HSE06 run on Ti3ZrO in #221 finished: atomic volume = 15 Å3/atom